{"formula": "hydroxylated α-cristobalite SiO2(101) (single silanols, 4.9 OH/nm²)", "case": "C atom (in a molecule with no bond to the surface; bonded to H, O and C) of intact adsorbed benzaldehyde, at a coverage of 0.61/nm²", "xc": "PBEsol ΔSCF on r2SCAN+rVV10 geometries", "remark": "its lab check passed, but had no case like this; less sure, as electrons probably drifted into a level that the hole pulls down", "binding energy E_b of the carbon 1s level with respect to the vacuum level of the surface without adsorbates (calibrated to one measured line) [eV]": 293.16}